* amorphous In-Ga-Zn oxide (In:Ga:Zn = 2:2:1), random O atom, defect-free: LAK with a full core hole on r2SCAN geometries (remark: such values missed their lab check; a learned potential made the glass) centroid of the O K-edge absorption (over 528 to 548 eV, with 1 eV broadening, calibrated to ZnO's measured peak, mean over 64 sites) 538.45 eV, centroid of the O K-edge absorption (over 528 to 548 eV, with 1 eV broadening, calibrated to ZnO's measured peak, lowest of 64 sites) 537.94 eV, centroid of the O K-edge absorption (over 528 to 548 eV, with 1 eV broadening, calibrated to ZnO's measured peak, highest of 64 sites) 539.16 eV, scatter (1σ) of the centroid of the O K-edge absorption (over 64 sites) 0.26 eV, centroid of the O K-edge absorption (over 528 to 548 eV, with 1 eV broadening, calibrated to ZnO's measured peak, mean over the 11 sites where it's bonded to 2 In and 1 Ga) 538.32 eV, centroid of the O K-edge absorption (over 528 to 548 eV, with 1 eV broadening, calibrated to ZnO's measured peak, mean over the 5 sites where it's bonded to 2 In, 1 Ga and 1 Zn) 538.57 eV
* In-Zn-O in the amorphous phase (In:Zn at. ratio 1:3), O atom (of those within 4 Å) whose 1s level changes most at an O vacancy (charge 0): r2SCAN with a full core hole (remark: such values missed their lab check; a learned potential made the glass; most sites may ionize in a larger cell; some sites aren't minima in HSE06; some sites include a lasting rearrangement of the glass) centroid of the O K-edge absorption (over 528 to 548 eV, with 1 eV broadening, calibrated to ZnO's measured peak, mean over the 3 sites where it's bonded to 2 In and 2 Zn) 538.64 eV, centroid of the O K-edge absorption (over 528 to 548 eV, with 1 eV broadening, calibrated to ZnO's measured peak, mean over the 4 sites where it's bonded to 3 In and 1 Zn) 538.18 eV, centroid of the O K-edge absorption (over 528 to 548 eV, with 1 eV broadening, calibrated to ZnO's measured peak, mean over the 11 sites where it's bonded to 1 In and 3 Zn) 538.48 eV, centroid of the O K-edge absorption (over 528 to 548 eV, with 1 eV broadening, calibrated to ZnO's measured peak, mean over the 7 sites where it's bonded to 4 Zn) 538.55 eV, shift of the onset of the O K-edge absorption (relative to the same atom without the defect, mean over 27 sites) -0.24 eV, shift of the onset of the O K-edge absorption (relative to the same atom without the defect, lowest of 27 sites) -0.87 eV